Compound; Space group; Theory; Result; experimental value
Pd2CuAl; I4/mmm; DFT (r2SCAN); "ratio of absorption cross-section to particle volume for a small sphere suspended in water at wavelengths of 400 to 700 nm 24 μm²/μm³; ratio of absorption cross-section to particle volume for a small sphere suspended in water at wavelengths of 700 to 1350 nm 5.3 μm²/μm³"; -
Ni2In-type calcium hydride; -; DFT (r2SCAN); ΔEf -0.61 eV per atom; CaH2 (orthorhombic, C29 type, Pnma): formation enthalpy = -45.1 kcal/mol
wurtz-stannite Cu₂FeSiS₄; -; DFT (r2SCAN); "principal EFG component Vzz at the Si site 0.22 ×10²¹ V/m²; Si-site field-gradient asymmetry parameter 0.32"; -
La-Fe-Ru compound La₂FeRu₃; R3̄m, rhombohedral; DFT (r2SCAN); mean atomic volume 18.6 A^3/atom; -
Cs1 O1 Pa1 S2; P2₁/m, monoclinic; r²SCAN+rVV10; "me* (DOS) 23 m₀; electron effective density of states (Nc) at room temperature 2.7e+21 cm⁻³; energy difference between the first and second conduction bands 0.00 eV; mh* 3.2 m₀; valence-band density-of-states effective mass 3.5 m₀; effective DOS Nv (T = 300 K) 1.6e+20 cm⁻³"; -
CsYTiSe₄ (cesium yttrium titanium selenide); P2₁/m, monoclinic; r²SCAN+rVV10; ΔEf -1.69 eV per atom; -
Cd1 Gd1 O1 Sb1; P4/nmm, tetragonal; DFT (r2SCAN); "energy above hull (E_hull) 53 meV per atom; cohesion energy 4.40 eV per atom; ρ_calc 7.84 g/cm³; energy of formation including the spin-orbit interaction -1.783 eV per atom"; -
As3 Cl1 Hg2; C2/c, monoclinic; r²SCAN+rVV10; effective mass of electrons 0.43 m₀; -
H1 O1 Sc1; F4̄3m, cubic; DFT (r2SCAN); "me* (DOS) 3.8 m₀; electron effective density of states (Nc) at room temperature 1.8e+20 cm⁻³; energy difference between the first and second conduction bands 1.19 eV; mh* 1.3 m₀; valence-band density-of-states effective mass 5.8 m₀; effective DOS Nv (T = 300 K) 3.5e+20 cm⁻³"; -
P3 S1 Te4 Y8; R3̄m, rhombohedral; r²SCAN+rVV10; "imaginary part of the dielectric constant due to interband transitions at 0.5 eV 20; imaginary part of the dielectric constant due to interband transitions at 0.75 eV 17; imaginary part of the dielectric constant due to interband transitions at 1 eV 5.4; imaginary part of the dielectric constant due to interband transitions at 1.25 eV 2.6; imaginary part of the dielectric constant due to interband transitions at 1.5 eV 2.1; imaginary part of the dielectric constant due to interband transitions at 2 eV 8.3"; -
Ni-Pd-Cu compound NiPd₄Cu₅; P4/mmm, tetragonal; DFT (r2SCAN); "average QTAIM charge of Ni 0.09 e; average QTAIM charge of Pd -0.27 e; average QTAIM charge of Cu 0.20 e"; -
La-Ni-Al compound La₂Ni₂Al; C2/c, monoclinic; DFT (r2SCAN); "hyperbolic window width 0.00 eV; mean imaginary dielectric constant ε₂ due to interband transitions at wavelengths of 800 to 2500 nm 47"; -